At the SOGGA level, a (010)-oriented slab of Sc3Sb2Te (approximately 12 Å thick, {110} in cubic notation, with arsenic replacing the outermost antimony) shows a workfunction of 3.8 eV. At the DFT (LDA) level, bismuth replacing tellurium (Bi_Te) (site 6 of 7) in Mo3VSeTe7 in P3m1 (substitution level 1/21) (remark: doubtful: the moment doesn't fit the electron count, so bands are partly filled on this k-mesh) shows a cell spin magnetic moment of 3.038 Bohr magnetons and a maximum local spin moment of 0.877 Bohr magnetons. According to optB86b-vdW, indium replacing cadmium (In_Cd) (next to 4 Te) in Cd3Hg2STe4 in P1 (substitution level 1/9) (remark: doubtful: it includes the strain energy of another functional's geometry) has an energy of substitution of 0.6 eV. According to HSE12, the (11-20) RhPtCu2 surface in R3m (8.0 Å thick) has a calculated energy gap of 0.0 eV.